Formula  Space group  Functional  Remark  Energy of mixing ΔE_mix (reference states: SiGe and TaGe, both in space group F-43m) [meV per atom]
tetragonal TaSiGe2  P-4m2  SCAN  doubtful: it includes the strain energy of another functional's geometry  170.3